First-principles data

O3-potassium chromium disulfide, potassium-site strontium, 1 out of 7
functional: r2SCAN
net spin magnetic moment per cell: 22 μ_B
largest atomic spin magnetic moment: 3.223 μ_B

Cu2O [Pn-3m], Mn substituting for Cu, 1 in 16
functional: r2SCAN
net spin magnetic moment per cell: 4.033 μ_B
largest atomic spin magnetic moment: 3.372 μ_B

InGaAl2N4 [P-42m], Si substituting for N, 1 in 16
functional: PBEsol
net spin magnetic moment per cell: 1 μ_B
largest atomic spin magnetic moment: 0.150 μ_B

Hf2 S3 Se3 Zr1 [P3m1], sulfur-site chlorine (site 3 of 3), 1 out of 12
functional: rSCAN
remark: doubtful
net spin magnetic moment per cell: 0.333 μ_B
largest atomic spin magnetic moment: 0.043 μ_B